Within PBEsol at r²SCAN's lattice, the hafnium-oxygen pair (Hf_{Si}–O_{i}) in alpha-quartz SiO2 (space group P3_221) (defect charge 0, C1 point symmetry) is found to have a bond length O-O (at the defect) of 1.544 Å.
The zirconium-oxygen pair (Zr_{Ga}–O_{i}) in beta-Ga2O3 (space group C2/m) (defect charge +1, Ga site with CN = 6 and O site with CN = 3, C1 point symmetry) was studied in HSE06 at r²SCAN's lattice (remark: the structure may be metastable in r2SCAN), where its bond length O-O (at the defect, 80-site cell, one k-point) equals 1.468 Å.